DFT-PBEsol predicts that a (100)-oriented surface of KAuS (space group Cmcm) (15.7 Å film) has a calculated smallest direct gap of 1.916 eV.